Simulation summary

[PBEsol] tungsten arsenide (WAs) [Pnma]: calculated bandgap = 0.00 eV
[PBEsol] barium tin lead oxide (Ba₂SnPbO₆) [P4/mmm], superlattice with a 1 + 1 repeat: calculated bandgap = 0.00 eV
[r²SCAN] Y3ZrRh4 [P4/mmm]: calculated bandgap = 0.00 eV
[HSE12] strontium lithium copper phosphide (Sr₂LiCuP₂) [Pmm2], superlattice with a 2 + 2 repeat: calculated bandgap = 0.81 eV
[HSE06] SrSbO₂Br [P2₁/m]: calculated bandgap = 4.30 eV
[r2SCANh] ScGaNb2O8 [P-1], 2 + 2 superlattice: calculated bandgap = 4.72 eV
[vdW-DF3-opt2] ZnHg₅Se₂Te₄ [P3m1]: calculated bandgap = 0.00 eV
[rVV10] NbSeS [R3m], superlattice with a 1 + 1 repeat: calculated bandgap = 0.00 eV
[N12] Pd2NiPtSi2 [Pmm2], 3 + 3 superlattice: calculated bandgap = 0.00 eV
[HSE06] Mg-La-Ga-Sn compound Mg₄La₆GaSn [Cmmm], superlattice with a 1 + 1 repeat: calculated bandgap = 0.00 eV
[HSE06] Ru₃AsP [P-3m1], superlattice with a 2 + 2 repeat: calculated bandgap = 0.00 eV
[r²SCAN] Ti-Cd-Au compound Ti₂CdAu [P4mm], superlattice with a 1 + 1 repeat: calculated bandgap = 0.00 eV
[PBEsol+DMFT] calcium manganese oxide (CaMnO₂) [Pmmn], superlattice with a 2 + 2 repeat: calculated bandgap = 4.29 eV
[HSE06] Ba-Pt-Pd-Au compound Ba₃PtPd₄Au₄ [P2], superlattice with a 2 + 2 repeat: calculated bandgap = 0.00 eV
[HSEsol] nickel aluminum silicide (Ni₂AlSi₂) [P-3m1]: calculated bandgap = 0.00 eV
[rSCAN] ordered Mo₀.₅W₀.₅PtPd [Pmm2], superlattice with a 1 + 1 repeat: calculated bandgap = 0.00 eV
[BEEF-vdW] Ti-Nb compound TiNb₂ [Cmcm]: calculated bandgap = 0.00 eV
[HSEsol] ordered RbAl₀.₅Ga₀.₅S₂ [C2], superlattice with a 1 + 1 repeat: calculated bandgap = 3.98 eV
[rSCAN] rhenium molybdenum boride (ReMoB₂) [I-4m2], superlattice with a 1 + 1 repeat: calculated bandgap = 0.00 eV
[r2SCAN-L] PdAu [P-3m1], 3 + 3 superlattice: calculated bandgap = 0.00 eV
[MS-PBEl] Nb-Fe-Cu compound Nb₄FeCu [P4/nbm], superlattice with a 1 + 1 repeat: calculated bandgap = 0.00 eV
[HSE06+D3(BJ)] nickel gallium telluride (Ni₃GaTe₂), two-dimensional (2D) nanosheet, bilayer, 0° twist, Te atop Te: calculated bandgap = 0.00 eV
[LDA] Hf2ZnN [Cmcm]: calculated bandgap = 0.00 eV
[HISS] Hf-Li-Ag-Hg compound HfLi₂Ag₂Hg [Cm]: calculated bandgap = 0.00 eV